## Mg_Si defect in the topmost plane of the Si-terminated (111) surface of CoSi2
rev-vdW-DF2 results
height h of Mg above the top atoms of the bare surface: 0.56 angstrom
off-center displacement of Mg: 0.56 angstrom
shortest d(Mg–Co): 2.57 angstrom
shortest d(Mg–Si): 2.96 angstrom
Bader effective charge of Mg: 1.27 e
largest atomic displacement in the host lattice: 0.05 angstrom

## HfCl4 adsorbed on fluorinated wurtzite ZnO(0001), with 5.6 bridging F per nm², coverage 0.92 per nm², intact
r²SCAN+rVV10 results
remark: the slab has an unscreened polarization field; a bond of the surface opens
adsorption-induced deformation energy of the surface: 2.32 eV
distortion energy of the adsorbate, E_dist,ads: 1.48 eV
interaction energy between the deformed adsorbate and the deformed surface: -6.79 eV
dispersion component of the adsorption energy from the nonlocal correlation functional: -0.44 eV
change in zero-point energy upon adsorption: 0.02 eV
harmonic wavenumber of the highest-frequency adsorbate mode: 374 cm^-1

## S-site CH substitutional in a freestanding trigonal-prismatic (2H) WS2 monolayer
HSE06 results
remark: such values missed their lab check
acceptor level (0/1−) above Ev: 0.58 eV
acceptor level (0/1−) below Ec: 1.78 eV
(0/-1) charge transition level relative to the vacuum level: -5.54 eV

## 4H-carborundum, (Si_C + O_i) complex, 4H polytype, charge -2, Cs symmetry, atom: the defect's O, with 3 Si as neighbours
r2SCAN results
Einstein frequency along the stiffest axis (all other atoms fixed): 699 cm^-1
single-atom vibrational frequency along the axis of intermediate stiffness with all other atoms frozen: 601 cm^-1
Einstein wavenumber along the softest principal axis (all other atoms fixed): 480 cm^-1

## unsupported (111) nanosheet comprising 5 cationic layers of c-HfO2 (Fm-3m), with 2 H2O taken up on each face per 44 Å² cell
r²SCAN+rVV10 results
remark: not checked against measurements; the film left that phase as it relaxed, and what it became depends on the search
bulk-referenced out-of-plane strain between cation planes 1 and 2 (labeled from the surface, two-face average): 7.4 %
bulk-referenced out-of-plane strain between cation planes 2 and 3 (labeled from the surface, two-face average): 5.1 %

## otherwise bare Si(001)-(2×1) strained +1.5% in plane, reaction BH2* → BH* + H* (decomposition of an adsorbed fragment; the group's H moves to a surface Si atom that is three or more bonds from its site, and its B atom bonds to a surface Si atom that is two bonds from its site) at the two atoms of one dimer (Si-BH2 and Si-H), 2.44 nm² cell
transition-state theory on rev-vdW-DF2//r²SCAN+rVV10 results
remark: r2SCAN+rVV10 missed its lab check on barriers; a bare dimer is flat rather than buckled in some state; a spin crossing wasn't calculated; on this stretched face a flat dimer may be lower; other bonds change too; the surface rearranged as it relaxed
common logarithm of the reaction rate constant over the barrier (s⁻¹) at T = 400 °C: -0.2
common logarithm of the reaction rate constant over the barrier (s⁻¹) at T = 600 °C: 3.0
common logarithm of the reaction rate constant over the barrier (s⁻¹) at T = 800 °C: 5.0
common logarithm of the reaction rate constant over the barrier (s⁻¹) at T = 1000 °C: 6.4

## gaseous NbOCl3⁺, doublet, cation of: trichlorooxoniobium
ωB97X-D3(BJ) results
largest Cl–Nb–O bond angle: 109 degrees

## intermediate of the gas-phase ligand exchange Ir(acac)(CO)2 + SiH2Cl2 → IrCl(CO)2 + SiH2ClOC(CH3)(CHC(CH3)(O)), singlet, with both the old and the new bonds; acac: acetylacetonate
PW6B95-D3(BJ)//ωB97X-D3(BJ) results
remark: not checked against measurements
ΔH_298 with respect to the isolated reactants: 81.0 kJ mol⁻¹

## nickel disilicide (NiSi2) (Fm-3m), (210) surface plane, outer planes as cut: Ni/Si2/Ni/Si2 at depths of 0.0/0.6/1.2/1.8 Å
RPBE//rev-vdW-DF2 results
remark: not checked against measurements
vacuum work function: 4.34 eV
observed: NiSi2 (Fm-3m): work function = 5.03 eV

## InGaZnO4 in the amorphous state, O atom (bonded to 2 In and 2 Zn; 3.18 Å from the defect) at an O vacancy (charge +2; the missing O was bonded to 1 Ga and 3 Zn; nearest metals Zn at 2.1 Å, Zn at 2.1 Å, Ga at 2.1 Å, Zn at 2.3 Å and Ga at 3.1 Å)
r2SCAN results
remark: such values missed their lab check; a learned potential made the glass
NQCC C_Q for ¹⁷O: -1.18 MHz
EFG asymmetry parameter η: 0.84

## solid Al(hfac)3, molecular crystal, space group P21/c, 4 formula units per primitive cell, hypothetical packing copied from the Cr analogue
rev-vdW-DF2 results
average aluminum–oxygen bond length: 1.895 angstrom
closest intermolecular F···C contact: 2.95 angstrom
closest intermolecular F···H contact: 2.43 angstrom
closest intermolecular F···F contact: 2.75 angstrom
closest intermolecular Al···F contact: 4.01 angstrom

## reaction of Ru(acac)2* with H* to form Ru(acac)* and Hacac* on the Ru(10-11) surface, Hacac: acetylacetone (enol), acac: acetylacetonate
harmonic transition-state theory on r²SCAN+rVV10//rev-vdW-DF2 results
remark: the same calculation in rev-vdW-DF2 missed its lab check on barriers; only an estimate, as no saddle converged
log10 of the site-normalized forward rate constant in s⁻¹ at unit coverages, 200 °C: -7.6
log10 of the site-normalized forward rate constant in s⁻¹ at unit coverages, 300 °C: -3.7
log10 of the site-normalized forward rate constant in s⁻¹ at unit coverages, 400 °C: -1.0

## Hf0.5Zr0.5O2 with the monoclinic P21/c structure, La acceptors on 6.25% of the cation sublattice, O-site vacancies (1.56%) providing charge compensation, clamped to the polar phase's (001) plane at +3% biaxial strain, in its own lowest orientation, one quasi-random Hf15Zr15La2O63 cell
r²SCAN+rVV10 results
remark: not checked against measurements
energy referenced to the polar Pca21 film: -67.9 meV per formula unit

## trifluoroacetylacetone (enol) adsorbed on Ir(111), with a quarter layer of O in fcc hollows (2×2), coverage 0.98 per nm², intact
r²SCAN+rVV10 results
remark: not checked against measurements; a bond of the surface opens
electronic adsorption energy ΔE_ads, exothermic negative: -2.05 eV

## amorphous In-Ga-Zn oxide (In:Ga:Zn = 3:1:2), O atom (bonded to 2 In and 2 Zn; 3.04 Å from the defect) at an O vacancy holding two H (charge +2; as one H on metal and a hydroxyl; the missing O was bonded to 1 In, 1 Ga and 2 Zn; nearest metals Zn at 1.7 Å, Ga at 2.0 Å, Zn at 2.1 Å, In at 3.0 Å and Ga at 3.4 Å)
r2SCAN results
remark: such values missed their lab check; a learned potential made the glass; includes a lasting rearrangement of the glass
NQCC C_Q for ¹⁷O: -1.36 MHz
EFG asymmetry parameter η: 0.70

## amorphous SiO2 with 4.1 OH per nm², reaction [C4H12NSi]* + Ru(dmbd)(CO)3 → [C4H12NSi]Ru(dmbd)(CO)2* + CO (Ru(dmbd)(CO)3 = tricarbonyl(2,3-dimethylbutadiene)ruthenium) at a full inhibitor layer of bis(dimethylamino)dimethylsilane (bound by SiMe2(NMe2)2 + H* → SiC4H12N* + C2H7N; 2.1 per nm²), 1.45 nm² cell
rev-vdW-DF2//r²SCAN+rVV10 results
remark: not checked against measurements; an unconfirmed saddle; one patch of a glass that a learned potential made; the slab has a lower form
transition-state energy relative to the separated reactants: 1.11 eV
ETS − EIS, with the adsorbed state as initial state (IS): 1.79 eV